Simulation summary

tetragonal HfZrFe$_{2}$Ir$_{2}$Al$_{2}$ in P-4m2 by r2SCAN => E$_{f}$ -0.68 eV/atom
monoclinic CoAuS$_{2}$ in P2/c by r2SCAN => E$_{f}$ -0.37 eV/atom
HfMnGe in I4/mmm by r2SCAN => E$_{f}$ -0.57 eV/atom
rhombohedral RhSn$_{4}$S$_{8}$ in R-3m by r2SCAN => E$_{f}$ -0.47 eV/atom
monoclinic Gd$_{2}$ICl$_{5}$ in Pm by r2SCAN+rVV10 => E$_{f}$ -2.48 eV/atom
tetragonal RbCoOsP$_{2}$ in I-4m2 by r2SCAN => E$_{f}$ -0.57 eV/atom
monoclinic Li$_{5}$SiN$_{3}$ in C2/c by r2SCAN => E$_{f}$ -0.79 eV/atom
orthorhombic AuGaTe$_{2}$ in Ibam by r2SCAN+rVV10 => E$_{f}$ -0.26 eV/atom